Simulation summary

| compound | symmetry | system | functional | remark | mean electron mass [electron masses] |
|---|---|---|---|---|---|
| triclinic C2H6N10O2 | P-1 | - | HLE16 | doubtful | 6.90 |
| LiTaO3 | Cmmm | - | AM05 | - | 0.48 |
| triclinic C2H8ClNOGe | P-1 | - | rev-vdW-DF2 | - | 1.14 |
| ZrSnPtS6 | P-31c | - | GLLB-SC | - | 1.13 |
| CTe2 | Pbcn | - | PBEsol+D3 | doubtful | 0.83 |
| MgCd3S2TeSe | Pm | - | PBEsol | - | 0.12 |
| Pb3SnTe4 | C2/m | +1% biaxial strain in the (001) plane | r2SCAN | - | 0.15 |
| monoclinic Cd6S2SeTe3 | Cm | -2% biaxial strain in the (001) plane | MS2 | - | 0.10 |
| triclinic C9H5N | P-1 | at 1 GPa | rVV10 | doubtful | 2.36 |
| Pb2AlNbO6 | Fm-3m | - | r2SCAN | doubtful | 0.67 |
| rhombohedral COSe | R3m | at 2 GPa | HISS | - | 1.13 |
| orthorhombic PbLi2GeS3Se | Cmc21 | Cm order with 39% unlike pairs | r2SCAN | doubtful | 0.40 |
| trigonal PbZr2SrBa2O9 | P-3m1 | - | r2SCAN | - | 0.65 |
| cubic AlAg2NaCl6 | Fm-3m | - | r2SCAN | - | 0.41 |
| rhombohedral Al2Zn3S5Se | R3 | +3% biaxial strain in the (0001) plane, other dimensions held | PBEsol | - | 0.20 |
| monoclinic AlCsS2 | C2/c | -2.25% uniaxial strain along [010], other dimensions held | HLE17 | - | 0.40 |